r2SCAN+rVV10 predicts that RbTl3Pa2Se6 in C2/m has an electrons per atom (filled shells, Pa 5f) of 1.8, a band centre from the valence band top (filled shells, Pa 5f) of -0.94 eV, an electrons per atom (filled shells, Se 4p) of 4.5 and a band centre from the valence band top (filled shells, Se 4p) of -2.90 eV.

r2SCAN+rVV10 predicts that tetragonal ZnRb2CsCl5 in I4/mcm, tetragonal has an electron mass (in the ab plane) of 0.49 m_e and an electron mass (along c) of 0.44 m_e.